Computed values

formula & case & theory & remark & molecular adsorption energy (negative if bound) [eV] \\
\hline
a-SiO2 (4.1 OH/nm²) & tricarbonyl(2,3-dimethylbutadiene)ruthenium adsorbed on a full inhibitor layer of acetic acid (bound by AcOH + OH* → C2H3O2* + H2O; 3.4 per nm²), less one molecule per cell,, 1.45 nm² cell & HSE06-D3(BJ)//r2SCAN+rVV10 & not checked against measurements; one patch of a glass that a learned potential made; the slab has a lower form & -0.76 \\
bare W(110) & tetrakis(ethylmethylamido)hafnium adsorbed on a full inhibitor layer of butanal (bound by butanal → C4H7O* + ½ H2; 4.0 per nm²), less one molecule per cell,, 1.48 nm² cell & rev-vdW-DF2//r2SCAN+rVV10 & not checked against measurements & -0.92 \\
a-Al2O3 (7.2 OH/nm²) & tricarbonyl(cycloheptatriene)molybdenum adsorbed on a full inhibitor layer of butylphosphonic acid (bound by BuPO3H2 + OH* → PC4H10O3* + H2O; 5.4 per nm²), less one molecule per cell,, 1.11 nm² cell & optB88-vdW//r2SCAN+rVV10 & not checked against measurements; one patch of a glass that a learned potential made; the reference layer relaxed to a lower form; the slab has a lower form & -1.00 \\
bare Ru(0001) surface & tricarbonyl(2,3-dimethylbutadiene)ruthenium adsorbed on a full inhibitor layer of bis(dimethylamino)dimethylsilane (bound by SiMe2(NMe2)2 → SiC6H17N2* + ½ H2; 1.9 per nm²), 1.57 nm² cell & rev-vdW-DF2//r2SCAN+rVV10 & not checked against measurements & -0.44 \\
clean TiN(100) surface & butyltrihydroxysilane adsorbed, 1.16 nm² cell & r2SCAN+rVV10 & not checked against measurements & -2.17 \\
amorphous Si3N4 with 4.3 NH2 and 4.3 NH per 100 Å² of surface & (cyclopentadienyl)trimethoxohafnium adsorbed, 1.16 nm² cell & optB88-vdW//r2SCAN+rVV10 & not checked against measurements; one patch of a glass that a learned potential made; the slab has a lower form & -1.31 \\